Task: estimate the r²SCAN result for BaSrPt2O6 in P-6m2.
Answer: volume per atom 14.8 Å^3/atom

Q: What does GGA-PBE give for Zr3W3Bi2 in R32?
A: The ρ is 12.81 g/cm3, the avg. NN distance rNN is 2.797 Å, the unit-cell edge length a is 7.605 Å, the unit-cell edge length c is 9.651 Å and the mean distance d_avg of the 14 nearest atoms from the W site is 3.158 Å.